When the neutral P<sub>Co</sub> defect in rhombohedral BaCo<sub>2</sub>P<sub>2</sub>O<sub>8</sub> [R-3] (supercell size: 52 atoms, reference: pure elements) is calculated with GAM (remark: doubtful: it includes the strain energy of another functional's geometry), the formation energy is 1.74 eV.